At the r²SCAN level, polar orthorhombic (Pca21) Hf0.5Zr0.5O2 with Ga on 6.25% of the cation sites and compensating vacancies on 1.56% of the O sites ((001) film at 0% biaxial strain, one quasi-random Hf15Zr15Ga2O63 cell, uniform polarization reversal with oxygen crossing the cation planes, through Pbcm) (remark: not checked against measurements) shows a switching barrier of 158.2 meV per formula unit, an energy of the reversed state relative to the start, with the dopants left in place of 7.2 meV per formula unit and a spontaneous polarization (half the charge switched along c) of 72.5 μC/cm².